Calculated properties

Within ωB97M-V//r²SCAN+rVV10, the reaction Mo(CO)3(cht·H)* + H2 → Mo(CO)2(cht·H)(H2)* + CO on amorphous TiO2 with 4.1 OH per nm², carrying the product of O-H* + Mo(cht)(CO)3 → O-Mo(CO)3(cht·H)* (1.46 nm² cell) (remark: not checked against measurements; a lower path may exist; one patch of a glass that a learned potential made; the ligand could probably leave far faster unaided) is found to have a barrier height measured from the adsorbed state of 0.77 eV and an ETS − E(separated reactants) of 0.63 eV.
Within transition-state theory on r²SCAN+rVV10, the reaction O-H* + Ru(PhEt)(Et-chd) → O-Ru(PhEt)(Et-chd·H)* (Ru(PhEt)(Et-chd) = (1-ethyl-1,4-cyclohexadiene)(ethylbenzene)ruthenium) on TiN(111), with a full layer of O in the places of the next N, and H on one O in three (0.93 nm² cell, gas at 10 Pa) (remark: this method missed its lab check on sticking probabilities; a higher saddle may lie on the way; crowded by its periodic images; with estimated vibrations) is found to have a log₁₀ of the Arrhenius prefactor for the surface reaction starting from the adsorbed state, in s⁻¹, at 250 °C of 10.5 and a common logarithm of the forward reaction rate coefficient (per second, from the adsorbed state) at 250 °C of -6.1.
Tetrakis(dimethylamido)hafnium adsorbed on a full inhibitor layer of butanethiol (bound by BuSH + NH2* → C4H9S* + NH3; 3.4 per nm²), less one molecule per cell, on dimerized Si(100)-(2×1) slab bearing one NH2 per dimer along one side of the row and one H per dimer along the other (1.18 nm² supercell) was studied in rev-vdW-DF2//r²SCAN+rVV10 (remark: not checked against measurements), where its energy of molecular adsorption, with negative values meaning bound equals -0.76 eV.
The reaction Ru(tmm)(CO)3 → Ru(tmm)(CO)2* + CO (Ru(tmm)(CO)3 = tricarbonyl(trimethylenemethane)ruthenium) at a full inhibitor layer of (dimethylamino)trimethylsilane (bound by SiMe3(NMe2) + H* → SiC3H9* + C2H7N; 3.1 per nm²) on hydroxylated monoclinic HfO2(-111) slab with a terminal OH density of 2.3 nm⁻² and a bridging OH density of 2.3 nm⁻² (1.31 nm² periodic slab, gas held at 10 Pa) was studied in transition-state theory on optB88-vdW//r²SCAN+rVV10 (remark: not checked against measurements; from a constrained structure, not a true saddle; the final products' energy is unknown; with estimated vibrations), where its log10 of the net turnover frequency in s⁻¹ at 150 °C, neglecting competing reactions equals -53.1, its log10 of the net turnover frequency in s⁻¹ at 250 °C, neglecting competing reactions equals -43.1 and its log10 of the net turnover frequency in s⁻¹ at 350 °C, neglecting competing reactions equals -36.3.
H2 adsorbed on amorphous MoO3 with 4.1 OH per nm² (a model of molybdenum's native oxide), carrying the product of O-H* + Ru(dmpd)2 → O-Ru(dmpd)* + Hdmpd (1.46 nm² supercell) was studied in optB88-vdW//r²SCAN+rVV10 (remark: not checked against measurements; one patch of a glass that a learned potential made; the precursor's own reaction is doubtful), where its energy of molecular adsorption, with negative values meaning bound equals -0.16 eV.
Within optB88-vdW//r²SCAN+rVV10, the reaction MoOF4 → MoOF4* (between the inhibitors) at a full inhibitor layer of butanethiol (bound by BuSH → C4H9S* + ½ H2; 6.1 per nm²), less one molecule per cell, on clean W(110) (1.48 nm² supercell) (remark: not checked against measurements; the adsorbed precursor is ionized, so this holds only at about one per cell; the reference layer relaxed to a lower form; the top may be a constrained point on the way into the layer) is found to have a barrier height measured from the adsorbed state of 0.24 eV.
The reaction C4H9S* → C4H9* + S* at a full inhibitor layer of butanethiol (bound by BuSH → C4H9S* + ½ H2; 6.5 per nm²) on clean NiAl(110) (0.92 nm² supercell) was studied in transition-state theory on r²SCAN+rVV10 (remark: this method missed its lab check on layers' densities and losses; the product can fall back, so it assumes a further step that takes 1 s; the products may lie far above their lowest places; with estimated vibrations), where its log10 of the net turnover frequency in s⁻¹ at 150 °C, neglecting competing reactions equals -7.9, its log10 of the net turnover frequency in s⁻¹ at 250 °C, neglecting competing reactions equals -6.4, its log10 of the net turnover frequency in s⁻¹ at 350 °C, neglecting competing reactions equals -5.4 and its log10 of the net turnover frequency in s⁻¹ at 450 °C, neglecting competing reactions equals -4.7.
Within rev-vdW-DF2//r²SCAN+rVV10, Mo(CO)6 adsorbed on a full inhibitor layer of octylphosphonic acid (bound by OctPO3H2 + OH* → PC8H18O3* + H2O; 4.1 per nm²) on amorphous SiO2 with 4.1 OH/nm² (1.45 nm² supercell) (remark: not checked against measurements; one patch of a glass that a learned potential made; the slab has a lower form) is found to have an energy of molecular adsorption, with negative values meaning bound of -0.42 eV.
The reaction Al(iBu)3 → C12H26Al* + H* (by C-H scission; Al(iBu)3 = triisobutylaluminium) at a full inhibitor layer of aniline (bound by aniline → C6H6N* + ½ H2; 5.4 per nm²), less one molecule per cell, on clean Cu(111) (1.48 nm² supercell) was studied in rev-vdW-DF2//r²SCAN+rVV10 (remark: not checked against measurements), where its ETS − E(separated reactants) equals 1.25 eV, its barrier height measured from the adsorbed state equals 1.88 eV, its change in transition-state energy on inhibition, inhibited minus uninhibited, most favourable site on each surface equals 1.71 eV and its ΔE, separated reactants → adsorbed products equals 0.84 eV.
Within rev-vdW-DF2//r²SCAN+rVV10, the reaction [C6H6N]* + MoO2Cl2 → Cl* + [C6H6N]MoO2Cl at a full inhibitor layer of aniline (bound by aniline → C6H6N* + ½ H2; 3.9 per nm²) on (2×1)-O/Mo(110) with 1/2 ML of O at 3-fold sites (1.82 nm² supercell) (remark: not checked against measurements; from a constrained structure, not a true saddle) is found to have an ETS − E(separated reactants) of 1.06 eV and a barrier height measured from the adsorbed state of 1.51 eV.
Within transition-state theory on HSE06-D3(BJ)//r²SCAN+rVV10, the reaction Ru(tmm)(CO)3 → C7H5O3Ru* + H* (by C-H scission, and then H2O leaves to the gas; Ru(tmm)(CO)3 = tricarbonyl(trimethylenemethane)ruthenium) at a full inhibitor layer of aniline (bound by aniline + OH* → C6H6N* + H2O; 3.6 per nm²) on wz-CoO(0001) with 5.7 bridging OH nm⁻², as a model of the native oxide on cobalt (1.40 nm² periodic slab, gas held at 10 Pa) (remark: not checked against measurements; an upper limit; from a constrained structure, not a true saddle; other bonds change too; with estimated vibrations) is found to have a log10 of the rate constant of the reverse reaction in s⁻¹ at 250 °C of 11.3.
Within transition-state theory on ωB97M-V//r²SCAN+rVV10, the reaction O-H* + Hf(OiPr)4 → O-Hf(OiPr)3* + iPrOH (Hf(OiPr)4 = tetraisopropoxohafnium) on amorphous Al2O3 with 7.2 OH per nm² (2.22 nm² cell, gas at 10 Pa) (remark: r2SCAN+rVV10 missed its lab check on sticking probabilities; a lower path may exist; one patch of a glass that a learned potential made; the slab has a lower form) is found to have a log10 of the rate constant of the reverse reaction in s⁻¹ at 250 °C of 6.6.
The reaction C4H7O* + H2 → butanal + H* at a full inhibitor layer of butanal (bound by butanal → C4H7O* + ½ H2; 6.1 per nm²) on clean Co(0001) (1.47 nm² periodic slab, gas held at 10 Pa) was studied in transition-state theory on optB88-vdW//r²SCAN+rVV10 (remark: r2SCAN+rVV10 missed its lab check on layers' densities and losses; a higher saddle may lie on the way; an upper limit; the reference surface relaxed to a lower form; the surface rearranged as it relaxed), where its log10 of the net turnover frequency in s⁻¹ at 150 °C, neglecting competing reactions equals -0.2, its log10 of the net turnover frequency in s⁻¹ at 250 °C, neglecting competing reactions equals 0.3, its log10 of the net turnover frequency in s⁻¹ at 350 °C, neglecting competing reactions equals 0.6 and its log10 of the net turnover frequency in s⁻¹ at 450 °C, neglecting competing reactions equals 0.8.
The reaction Ru(tmm)(CO)3 → C7H5O3Ru* + H* (by C-H scission; Ru(tmm)(CO)3 = tricarbonyl(trimethylenemethane)ruthenium) at a full inhibitor layer of butylphosphonic acid (bound by BuPO3H2 → PC4H10O3* + ½ H2; 5.7 per nm²), less one molecule per cell, on clean Ru(0001) (1.57 nm² supercell) was studied in optB88-vdW//r²SCAN+rVV10 (remark: not checked against measurements; the reference layer relaxed to a lower form; the top may be a constrained point on the way into the layer), where its barrier height measured from the adsorbed state equals 2.31 eV.
The reaction Ru(chd)(CO)3 → Ru(chd)(CO)2* + CO* (Ru(chd)(CO)3 = tricarbonyl(1,3-cyclohexadiene)ruthenium) on bare cubic-phase TaN(100) with a distortion (1.54 nm² periodic slab, gas held at 10 Pa) was studied in transition-state theory on r²SCAN+rVV10 (remark: this method missed its lab check on sticking probabilities; a structure isn't fully relaxed; the ideal slab's distortion is peculiar to this cell; the saddle may be that of another motion), where its log₁₀ of the Arrhenius prefactor for the surface reaction starting from the adsorbed state, in s⁻¹, at 250 °C equals 13.4 and its common logarithm of the forward reaction rate coefficient (per second, from the adsorbed state) at 250 °C equals 6.7.
The reaction MoCl5 → MoCl4* + Cl* on hexagonal La2O3(0001) surface with a hydroxyl density of 10.0 OH/nm² (1.20 nm² supercell) was studied in HSE06-D3(BJ)//r²SCAN+rVV10 (remark: r2SCAN+rVV10 missed its lab check on barriers; a higher saddle may lie on the way; a lower path may exist; other bonds change too; the slab has a lower form; the surface has many forms, and lower ones may exist), where its ETS − E(separated reactants) equals -4.62 eV.
The reaction [C4H9O3P]H* + HfCl4 → [C4H9O3P]HfCl3* + HCl at a full inhibitor layer of butylphosphonic acid (bound by BuPO3H2 + OH* → PC4H10O3* + H2O; 1.4 per nm²) on amorphous WO3 with 4.1 OH/nm² (model of the native oxide on W) (1.46 nm² supercell) was studied in HSE06-D3(BJ)//r²SCAN+rVV10 (remark: not checked against measurements; an unconfirmed saddle; one patch of a glass that a learned potential made), where its ETS − E(separated reactants) equals -0.76 eV and its barrier height measured from the adsorbed state equals 0.52 eV.
Within rev-vdW-DF2//r²SCAN+rVV10, the reaction N-H* + Ir(acac)3 → N-Ir(acac)2* + Hacac (Ir(acac)3 = tris(acetylacetonato)iridium) on a-Si3N4 with 4.3 NH2/nm² and 4.3 NH/nm² (2.33 nm² supercell) (remark: r2SCAN+rVV10 missed its lab check on barriers; its edge-sharing tetrahedra may be unusually reactive; one patch of a glass that a learned potential made; the slab has a lower form) is found to have a barrier height measured from the adsorbed state of 1.71 eV and an ETS − E(separated reactants) of 0.82 eV.
H2 adsorbed on a full inhibitor layer of trimethoxy(propyl)silane (bound by Si(nPr)(OMe)3 → SiC6H15O3* + ½ H2; 1.8 per nm²) on clean Pt(111) (1.67 nm² supercell) was studied in rev-vdW-DF2//r²SCAN+rVV10 (remark: r2SCAN+rVV10 missed its lab check on layers' densities and losses), where its energy of molecular adsorption, with negative values meaning bound equals -0.04 eV.